Simulation summary

rhombohedral Al$_{4}$C$_{3}$ by HSE06+D3(BJ) => computed band gap 2.2 eV [experiment: band gap = 3.0 eV (approximate value)]
monoclinic Ge$_{2}$NiPt (space group P2$_{1}$/m) by DFT (PBEsol) => lattice parameter a 5.440 angstrom, b 3.599 angstrom, lattice constant c 6.004 angstrom, crystallographic density D$_{x}$ 11.27 g cm⁻³, average distance from each atom to its closest neighbor 2.390 angstrom, lattice angle β of the conventional cell 90.09 °
rhombohedral Al$_{2}$Cu$_{3}$Pt$_{3}$ (space group R$\bar{3}$m) by DFT (PBEsol) => mean atomic volume 13 Å³ per atom
cubic Ba$_{2}$HfO$_{6}$Zr (space group Fm$\bar{3}$m) by DFT (PBEsol) => computed minimum vertical band gap 3.359 eV
orthorhombic MnO$_{4}$Ru (space group Cmmm) by PET-OMat-S (machine-learned potential) => mean atomic volume 11 Å³ per atom
MgBiSbSe4 (space group C2/m) by MACE-MPA-0+D3(BJ) (machine-learned potential) => mean atomic volume 26 Å³ per atom
Mo2F5 (space group C2/c) by DFT-LDA => enthalpy of formation -1.9 eV/atom
orthorhombic FH$_{3}$HgMg (space group Amm2) by r2SCAN meta-GGA => enthalpy of formation -0.6 eV/atom